HfFeIrGa in F-43m, no. 216 by DFT-HSE06 -> bulk modulus 216 GPa
Nb2AlSiGe in Imm2, no. 44 by PET-OMat-S (machine-learned potential) -> bulk modulus 147 GPa
Zr2WAu in Fm-3m, no. 225 by HSE12s -> bulk modulus 164 GPa
Sc2ZrAlN in P4/mmm, no. 123 by MACE-MPA-0 (machine-learned potential) -> bulk modulus 111 GPa
FrLuSe2 in R-3m, no. 166 by DFT-PBEsol -> bulk modulus 40 GPa
MgCd4Se3Te2 in R3m, no. 160 by PET-MAD-S 1.6 (machine-learned potential) -> bulk modulus 43 GPa
Ca2PbSnO6 in P21/c by MACE-MPA-0 (machine-learned potential) -> bulk modulus 134 GPa
AgCuGa2TeS3 in Cm by DFT-PBEsol -> bulk modulus 69 GPa
TiTa5Pt2 in P-4m2, no. 115 by EAM (force field) -> bulk modulus 167 GPa
RuPdAl2 in P4/mmm, no. 123 by DFT-r2SCAN -> bulk modulus 203 GPa
Zr3Cd3Cu2 in P-62m by PET-OMAD-S (machine-learned potential) (remark: doubtful: it relaxed to a cell whose proportions differ from the given one's by over 8%) -> bulk modulus 96 GPa
InAlO3 in R3m, no. 160 by DFT-PBEsol -> bulk modulus 197 GPa
Ca3Zn2P4 in C2/m, no. 12 by DFT-PBEsol -> bulk modulus 65 GPa
Ta2NbCo6Cu3 in Immm, no. 71 by DFT-r2SCAN -> bulk modulus 237 GPa
V3Cr in Fm-3m, no. 225 by DFT-r2SCAN -> bulk modulus 215 GPa
Hf3TaPd2 in P4mm, no. 99 by PET-OMat-S (machine-learned potential) -> bulk modulus 141 GPa
BaCd2 in P6/mmm, no. 191 by DFT-r2SCAN (remark: doubtful: it relaxed to a cell whose proportions differ from the given one's by over 8%) -> bulk modulus 27 GPa
Sn3TeS3Se2 in P3m1, no. 156 by rVV10 -> bulk modulus 34 GPa
MgTl2SeSTe2 in P1, no. 1 by DFT-PBEsol -> bulk modulus 25 GPa
BaNi2Ge2O7 in I4/mmm, no. 139 by DFT-HSE06 (remark: not the ground state) -> bulk modulus 188 GPa
BeZnPb2P2As2 in P1, no. 1 by PET-OMat-S (machine-learned potential) -> bulk modulus 55 GPa
Ga4B2As5Sb in P3m1 by PET-MAD-S 1.6 (machine-learned potential) -> bulk modulus 77 GPa
HgHfPd in P4/nmm by SevenNet-l3i5 (machine-learned potential) -> bulk modulus 77 GPa
YScAg2Ge2 in P3m1 by DFT-PBEsol -> bulk modulus 96 GPa
LaY2Fe3Si6 in C2/m by DFT-PBEsol -> bulk modulus 133 GPa
KRb3Sr4Bi4 in I4mm, no. 107 by DFT-PBEsol -> bulk modulus 15 GPa
In4BP2As3 in R3m, no. 160 by PET-OMat-S (machine-learned potential) -> bulk modulus 58 GPa
CaBaTi2O6 in Amm2, no. 38 by DFT-r2SCAN (remark: doubtful: two programs disagree under PBEsol) -> bulk modulus 98 GPa
MgTiRhAl in F-43m by DFT-PBEsol -> bulk modulus 140 GPa
NbPd2Al in P4/mmm, no. 123 by DFT-HSE06 -> bulk modulus 189 GPa
Ti5Mo3 in Cmmm by SevenNet-0 (machine-learned potential) -> bulk modulus 168 GPa
RbKTl2Ag4Te4 in C2/m, no. 12 by DFT-PBEsol -> bulk modulus 30 GPa